| Compound | Symmetry | System | Functional | Remark | Result |
|---|---|---|---|---|---|
| MnPt4Zn | P4/mmm | - | PBEsol+DMFT | not the ground state | largest lasting magnetic moment of any d shell in the paramagnetic regime 3.666 μB; maximum short-time (τ = 0) d-shell moment 3.807 μB |
| Si3GeSn2 | P3m1 | -1% biaxial strain in the (0001) plane | HSE06 hybrid DFT | - | calculated band gap Eg 0.00 eV |
| AgZn5 | No. 189 | - | SOGGA | - | C44 62.27 GPa; polycrystalline Poisson's ratio ν (Hill average) 0.280; vL (polycrystal) 4.662 km/s; aggregate shear-wave velocity VS 2.578 km/s; θD from the mean sound velocity 354.1 K |
| ThSnTe3 | P21/m | - | MACE-MPA-0 (machine-learned potential) | - | Voigt–Reuss–Hill shear modulus 19.71 GPa; VRH Young's modulus 50.10 GPa; polycrystalline Poisson's ratio ν (Hill average) 0.271; vL (polycrystal) 2.982 km/s; aggregate shear-wave velocity VS 1.672 km/s; θD from the mean sound velocity 170.1 K |
| CuGa2SbSe2 | No. 119 | - | r2SCAN meta-GGA | - | calculated density 5.516 g cm⁻³; average nearest-neighbour interatomic distance 2.479 Å; a 4.116 Å; length of lattice vector c 17.15 Å; ⟨d⟩ from the Sb site to its 4 NNs 2.599 Å |
| HgSbZn | No. 186 | - | rMS-RPBEl | doubtful: it includes the strain energy of another functional's geometry | formation energy 0.15 eV atom⁻¹ |
| Pb3O4 | P42/mbc | +1% biaxial strain in the (100) plane | r2SCAN meta-GGA | - | calculated min. direct gap 1.539 eV |
| CoLaSn6 | No. 123 | at 1.5 GPa | HSE06 hybrid DFT | - | D(E) averaged from about 0.2 eV below to about 0.2 eV above EF 0.560 states/eV per atom |